{"compound": "V_O defect in the interface region of Al2O3 on GaN(0001)", "system": "4.7 Å into the amorphous Al2O3 from interface 2, the N face, (000-1), of GaN against Al2O3, at a site bonded to 3 Al", "method": "DFT-HSE06", "remark": "one site in one model; includes a wider rearrangement of the stack; a lower structure may be missing; this method missed its lab check", "Fermi level position above the GaN VBM where the stable charge state changes between +2 and +1 [eV]": 2.67, "CTL (+2/+1) depth below the GaN CBM [eV]": 0.55, "E(+2/+1) − EV, with EV of amorphous Al2O3 [eV]": 3.61, "separation between the amorphous Al2O3 conduction-band edge and the +2/+1 trap level, EC − Et [eV]": 1.83}